Computed values

HSE06 hybrid DFT gives a vanadium interstitial defect paired with a gold substitutional in diamond cubic silicon in Fd3̄m, no. 227 (charge 0, spin 1, about C3v symmetry, nucleus: Si with 4 Si at 2.33 to 2.36 Å, 4.79 Å from the atom with the most spin, mean of 3 alike) (remark: the isotropic part lacks core polarization) a smallest-magnitude principal value of the ²⁹Si hyperfine tensor of -13.7 MHz, a ²⁹Si A-tensor principal component of second-largest magnitude of -14.3 MHz and a ²⁹Si principal hyperfine coupling constant of largest magnitude of -15.3 MHz.